Simulation summary

the reaction CH2CH(CH2)OH* → CH2C(CH2)OH* + H* on Ir(111) | r2SCAN+rVV10//rev-vdW-DF2 (remark: not checked against measurements) | ΔE_rxn (species adsorbed separately) -0.24 eV
Mo(110) with an ordered (2×1) O adlayer in triply coordinated sites at θ = 1/2, reaction WF6 → WF5* + F* (dissociative adsorption), 1.12 nm² cell | RPBE//r2SCAN+rVV10 (remark: not checked against measurements; other bonds change too) | ΔE_rxn from the separated reactants to the product 0.45 eV
N2(a) → 2 N(a) step on a CoSi2(111) slab with Si termination | optB88-vdW//rev-vdW-DF2 (remark: not checked against measurements; the surface itself rearranges) | ΔE_rxn (species adsorbed separately) 0.89 eV
CH2CCH(a) → CH2C(a) + CH(a) on the cobalt (0001) surface | RPBE//rev-vdW-DF2 (remark: not checked against measurements) | ΔE_rxn (species adsorbed separately) 0.36 eV
the reaction CH2CC* → CHCC* + H* on Si-terminated tetragonal MoSi2(112) | rev-vdW-DF2 (remark: not checked against measurements) | ΔE_rxn (species adsorbed separately) -0.39 eV
bare Ru(0001) slab, reaction Ru(chd)(CO)3 → Ru(chd)(CO)2* + CO* (Ru(chd)(CO)3 = tricarbonyl(1,3-cyclohexadiene)ruthenium) at a full inhibitor layer of bis(dimethylamino)dimethylsilane (bound by SiMe2(NMe2)2 → SiC6H17N2* + ½ H2; 1.9 per nm²), less one molecule per cell,, 1.57 nm² cell | optB88-vdW//r2SCAN+rVV10 (remark: not checked against measurements) | reaction energy before product desorption, relative to the separated reactants -3.29 eV
reaction Cu(acac)2* → Cu(acac)* + acac* on Al-terminated θ-CuAl2(001) precovered with 10.9 O per nm², 1.83 nm² cell, acac: acetylacetonate | r2SCAN+rVV10//rev-vdW-DF2 (remark: this method puts whole depositions too far uphill; the surface itself rearranges; the layer rearranges into a lower form than its reference; an adsorbed state may be short-lived; it may split as it lands; a bond is so stretched that an adsorbate may be little more than its pieces; the layer rearranges into a higher form than its reference, and a lower one may exist; the layer has a lower arrangement that the search missed) | ΔE_rxn (species adsorbed separately) -1.66 eV
CH3C* dissociation to CH2C* + H* on the NiSi(111) surface exposing both Ni and Si | optB88-vdW//rev-vdW-DF2 (remark: not checked against measurements) | ΔE_rxn (species adsorbed separately) -0.26 eV
amorphous TiO2 surface bearing 4.1 OH groups per nm², reaction O-H* + Ru(tmm)(CO)3 → O-Ru(CO)3(tmm·H)* (Ru(tmm)(CO)3 = tricarbonyl(trimethylenemethane)ruthenium) at a full inhibitor layer of butylphosphonic acid (bound by BuPO3H2 + OH* → PC4H10O3* + H2O; 3.4 per nm²), less one molecule per cell,, 1.46 nm² cell | r2SCAN+rVV10 (remark: not checked against measurements; one patch of a glass that a learned potential made; the reference layer relaxed to a lower form) | reaction energy before product desorption, relative to the separated reactants 1.19 eV
the reaction Ni(CH2CHCH2)* + H* → Ni* + CH3CHCH2* on Si-terminated NiSi2(111) | RPBE//rev-vdW-DF2 (remark: this method puts whole depositions too far uphill) | ΔE_rxn (species adsorbed separately) 0.06 eV
reaction Rh(CH2CHCHCH2)(Cp)* → Rh(CH2CHCCH2)(Cp)* + H* on Rh(211) | RPBE//rev-vdW-DF2 (remark: this method puts whole depositions too far uphill) | ΔE_rxn (species adsorbed separately) -0.70 eV
CH3C(CH3)(O)N* → CH3C(CH3)N* + O* on Cu(111) | optB88-vdW//rev-vdW-DF2 (remark: not checked against measurements) | ΔE_rxn (species adsorbed separately) -0.60 eV
bare W(110) slab, reaction Hf(NMe2)4 → C8H23HfN4* + H* (by C-H scission; Hf(NMe2)4 = tetrakis(dimethylamido)hafnium) at a full inhibitor layer of butyl(dimethylamino)dimethylsilane (bound by SiMe2(nBu)(NMe2) → SiC8H20N* + ½ H2; 2.0 per nm²), 1.48 nm² cell | optB88-vdW//r2SCAN+rVV10 (remark: not checked against measurements; the inhibitors move aside, over an unknown barrier) | reaction energy before product desorption, relative to the separated reactants -0.14 eV
amorphous SiO2 surface bearing 4.1 OH groups per nm², reaction O-H* + PH3 → O-PH2* + H2, 1.45 nm² cell | ωB97M-V//r2SCAN+rVV10 (remark: not checked against measurements; one patch of a glass that a learned potential made; the slab has a lower form) | reaction energy before product desorption, relative to the separated reactants 0.05 eV | E(separated products) − E(separated reactants) 0.13 eV | energy required to desorb the gaseous product 0.08 eV
elementary step *SiH2N(C(CH3)(NCH(CH3)2))(CH(CH3)2) → *SiHN(C(CH3)(NCH(CH3)2))(CH(CH3)2) + *H on the Co/Si termination of CoSi(100) | optB88-vdW//rev-vdW-DF2 (remark: not checked against measurements) | ΔE_rxn (species adsorbed separately) 0.31 eV
the reaction ScBr* → Sc* + Br* on Al/Sc-terminated Al3Sc(111) precovered with 13.8 Al per nm², 1.16 nm² cell | rev-vdW-DF2 (remark: this method puts whole depositions too far uphill) | ΔE_rxn (species adsorbed separately) 1.13 eV
otherwise clean silicon (001)-(2×1) surface, reaction SiH3* → SiH2* + H* (decomposition of an adsorbed fragment; the group's H moves to a surface Si atom that is bonded to its site, and its Si atom bonds to a surface Si atom that is bonded to its site) at neighbouring atoms of two dimers in one row (Si-SiH3 and Si-H), 2.36 nm² cell | RPBE//r2SCAN+rVV10 (remark: not checked against measurements) | energy of reaction to the product, lowest-energy site found -0.85 eV
clean TiN(100), reaction [C5H4N]* + MoO2Cl2 → Cl* + [C5H4N]MoO2Cl* at a full inhibitor layer of pyridine (bound by pyridine → C5H4N* + ½ H2; 4.5 per nm²), less one molecule per cell,, 1.78 nm² cell | optB88-vdW//r2SCAN+rVV10 (remark: not checked against measurements; in the adsorbed product the ligand only bridges to the surface) | reaction energy before product desorption, relative to the separated reactants -0.85 eV
the reaction AlHF2* → AlF2* + H* on Al-terminated RuAl(100) | optB88-vdW//rev-vdW-DF2 (remark: this method puts whole depositions too far uphill) | ΔE_rxn (species adsorbed separately) 0.65 eV
the reaction Ta(CH3)Cl* → Ta(CH3)* + Cl* on Al-terminated Al3Ta(110) | rev-vdW-DF2 (remark: this method puts whole depositions too far uphill) | ΔE_rxn (species adsorbed separately) 0.67 eV
amorphous Ta2O5 with 4.7 OH per nm², reaction O-H* + HfCl4 → O-HfCl3* + HCl at a full inhibitor layer of butanethiol (bound by BuSH + OH* → C4H9S* + H2O; 3.1 per nm²), 1.27 nm² cell | optB88-vdW//r2SCAN+rVV10 (remark: not checked against measurements; one patch of a glass that a learned potential made; the slab has a lower form) | E(separated products) − E(separated reactants) -0.70 eV
organosilicate glass (SiCOH) with two methyl groups to three Si (modelled as Si27C18O45H54), reaction Si-O + H2S → Si-SH + H-O of one molecule with one Si-O bond, at one 1.62 Å bond picked as typical, with the attacked Si bonded to 3 O and 1 C, and the leaving O to 2 Si at an angle of 150° to the bond | r2SCAN on r2SCAN+rVV10 geometries (remark: the same calculation in r2SCAN+rVV10 missed its lab check on reaction energies; the glass is a bond-switching model) | product-state energy with the free molecule plus empty glass as the zero of energy (negative = more stable) 1.21 eV
cleavage of adsorbed C2H4 into 2 surface-bound CH2 fragments on the silicon-terminated (011) surface of PtSi (unit cell with b < a < c) | optB88-vdW//rev-vdW-DF2 (remark: not checked against measurements) | ΔE_rxn (species adsorbed separately) 1.36 eV
amorphous Si3N4 with surface densities of 4.3 NH2 and 4.3 NH per nm², reaction N-H* + SiMe3(NHSiMe3) → N-SiMe3* + SiMe3(NH2) (SiMe3(NHSiMe3) = hexamethyldisilazane), 1.16 nm² cell | r2SCAN+rVV10 (remark: not checked against measurements; its edge-sharing tetrahedra may be unusually reactive; one patch of a glass that a learned potential made; the slab has a lower form) | reaction energy before product desorption, relative to the separated reactants -1.00 eV | E(separated products) − E(separated reactants) -0.20 eV | energy required to desorb the gaseous product 0.80 eV